| Crystal | System | Theory | Remark | Result |
|---|---|---|---|---|
| pristine p(2×2)-reconstructed Si(100) with buckled dimers | C atom (in C2F3O2; bonded to 2 O and C, and to Si of the surface) of reacted CF3COOH (split into C2F3O2 (on Si) and H (on Si)), surface coverage 0.85 nm⁻² | r2SCAN on r2SCAN+rVV10 geometries | other products may be lower | net Bader charge of the carbon atom in the ground state 0.60 e; Q_Bader of C (final state, incl. core-hole charge) -0.17 e; adsorbate Bader electron gain in the core-hole state (overstates charge transfer) 0.44 |
| clean (100)-oriented MgO surface | C atom (in C5H7O2; bonded to O and 2 C; one of 2 alike) of reacted acetylacetone (enol) (split into C5H7O2 (on Mg) and H (on O)), surface coverage 0.71 nm⁻² | r2SCAN on r2SCAN+rVV10 geometries | other products may be lower | net Bader charge of the carbon atom in the ground state 0.74 e |
| alpha-quartz silicon dioxide | C-Zr pair (C_O–Zr_Si), charge +2, atom: C with 1 O at 1.27 Å, 1 Si at 1.91 Å and 1 Zr at 2.24 Å, part of the defect | DFT-r2SCAN | - | net Bader charge on C in the ground state -0.05 e |
| gaseous tris(acetylacetonato)cobalt (Co(acac)3) | C atom (bonded to 3 H and C; one of 6 alike), isolated molecule | r2SCAN on r2SCAN+rVV10 geometries | - | net Bader charge of the carbon atom in the ground state 0.01 e; Q_Bader of C (final state, incl. core-hole charge) -1.11 e |